Formula, Symmetry, Case, Theory, Remark, Result
alpha-quartz germanium dioxide, -, "O-vacancy-assisted migration of O-site S, path: the lowest for long-range travel along one line, charge +2", r2SCAN, a rival form or path lies close; depends on the cell's size; not checked against measurements, "diffusion barrier at -1.5% volume change under isotropic (hydrostatic) strain 2.880 eV; diffusion barrier at +1.5% volume change under isotropic (hydrostatic) strain 2.945 eV; hopping barrier for (001) biaxial strain of -2% 2.975 eV; diffusion barrier for the most favourable orientation under uniaxial [100] loading, strain -1% 2.921 eV; diffusion barrier for the most favourable orientation under uniaxial [100] loading, strain +1% 2.876 eV"
cubic yttrium oxide, -, "diffusion of interstitial Ti, path: the lowest for long-range travel, charge +2", r2SCAN, a rival form or path lies close; the supercell may bias an open shell's anisotropy; a doubtful electronic state; not checked against measurements, "diffusion barrier at -1.5% volume change under isotropic (hydrostatic) strain 2.146 eV; diffusion barrier at +1.5% volume change under isotropic (hydrostatic) strain 2.040 eV; Em at -2% biaxial (001) in-plane strain, most favourable orientation 2.043 eV; diffusion barrier for the most favourable orientation under uniaxial [110] loading, strain -1% 2.047 eV; diffusion barrier for the most favourable orientation under uniaxial [110] loading, strain +1% 2.017 eV"
zinc-blende GaP, F-43m, "Mn migration by the interstitial mechanism, path: the lowest for long-range travel, charge +2", r2SCAN, not checked against measurements, "diffusion barrier at -1.5% volume change under isotropic (hydrostatic) strain 0.952 eV; diffusion barrier at +1.5% volume change under isotropic (hydrostatic) strain 0.891 eV; Em at -2% biaxial (001) in-plane strain, most favourable orientation 0.964 eV; Em at +2% biaxial (001) in-plane strain, most favourable orientation 0.870 eV; diffusion barrier for the most favourable orientation under uniaxial [110] loading, strain -1% 0.921 eV; diffusion barrier for the most favourable orientation under uniaxial [110] loading, strain +1% 0.899 eV"
bromellite (beryllium oxide), -, "diffusion of interstitial Br, path: the lowest for long-range travel within one plane, charge +1", r2SCAN, a rival form or path lies close; not checked against measurements, "diffusion barrier at -1.5% volume change under isotropic (hydrostatic) strain 2.107 eV; diffusion barrier at +1.5% volume change under isotropic (hydrostatic) strain 2.135 eV; hopping barrier for (001) biaxial strain of -2% 2.157 eV; hopping barrier for (001) biaxial strain of +2% 2.091 eV; diffusion barrier for the most favourable orientation under uniaxial [100] loading, strain -1% 2.170 eV; diffusion barrier for the most favourable orientation under uniaxial [100] loading, strain +1% 2.099 eV"